Computed values

When a free-standing (001) film of 6 cation layers cut from polar orthorhombic (Pca21) ZrO2 (polar axis c, with 1 × (O added as a peroxide) on each face per 27 Å² cell, faces named by its polarization as cut) is calculated with r²SCAN+rVV10 (remark: not checked against measurements), the E(parent bulk) − E(monoclinic P21/c bulk) is 34.8 meV per cation.
We ran HSE06 on r²SCAN+rVV10 geometries on antipolar orthorhombic (Pbca) Hf0.5Zr0.5O2 with Si on 6.25% of cation sites and uncompensated O vacancies on 3.12% of O sites (stress-free, one quasi-random Hf15Zr15Si2O62 cell) (remark: not checked against measurements; the polar phase is strongly distorted) and found that its top of the occupied states relative to that of the polar Pca2_1 phase, anion-aligned is -0.31 eV and its conduction band minimum relative to that of the polar Pca21 phase (aligned at the anions) is -0.15 eV.
We ran r²SCAN+rVV10 on perovskite SrHfO3 with 1 Hf for Sr and 1 Sr vacancy in 8 formula units (lowest arrangement found, stress-free, space group Pmm2) (remark: not checked against measurements) and found that its effective coordination number (ECN) of hafnium is 5.9, its largest deviation of Hf from its ideal lattice site is 0.58 Å and its largest deviation of O from its ideal lattice site is 0.75 Å.
When a surface O atom (bonded to 4 Mg, and to Hf of the adsorbate; 0.5 Å above the adsorbate-free surface's top heavy atom) beside intact adsorbed HfCl4 on clean MgO(100) surface (coverage 0.71 per nm²) is calculated with HSE06 ΔSCF on r²SCAN+rVV10 geometries (remark: its lab check passed, but had no case like this; a bond of the surface opens), the O 1s core ionization energy (relative to the vacuum level of the surface with no adsorbate, calibrated using one experimental peak) is 535.61 eV and the O 1s relative binding energy (substrate line set to zero) is 1.91 eV.
When the gas-phase dissociation PMe2(NHtBu) → PMe2 + NHtBu is calculated with B2GP-PLYP-D3(BJ)//ωB97X-D3(BJ) (remark: not checked against measurements), the bond dissociation energy (BDE) at 0 K is 3.19 eV.
When the gas-phase reaction MoCl4(PMe3)2 → MoCl4(PMe3) + PMe3 is calculated with PBE0-D3(BJ) (remark: this method missed its lab check), the reaction enthalpy for bond cleavage at 298 K is 134.6 kJ mol⁻¹ and the entropy of reaction, ΔS_rxn (T = 298 K, P = 1 bar) is 157 J/(mol K).
We ran ωB97M-V/SMD//B3LYP-D4 on the transition state in the aqueous cleavage of the Si-O bond of Si(CH3)3-OSi(OH)3 (a cluster model of a silylated oxide or low-k film) by NH2OH (by its O) (3 further explicit waters, etchant at 1 mol/L, direct path with no adduct; at this point: Si-O forms and Si-O breaks) and found that its WBI of the Si–O bond to the leaving group is 0.11, its net atomic charge of the silicon centre from intrinsic atomic orbitals is 1.52 e, its IAO charge on the leaving O is -1.10 e and its Wiberg index for the partially formed Si-O bond is 0.54.
When zinc at the indium position (ZnIn) in zinc-blende indium arsenide (charge -1, no free-carrier scattering, 1e20 defects/cm³) is calculated with HSE06 (partly with r²SCAN force constants) + T-matrix and Boltzmann transport (remark: the same calculation in r2SCAN missed its lab check on dopants that give free carriers; the change in the bonds probably reaches beyond the atoms calculated), the phonon thermal conductivity at 300 K with the defect's mass mismatch but unchanged force constants is 24.5 W m-1 K-1.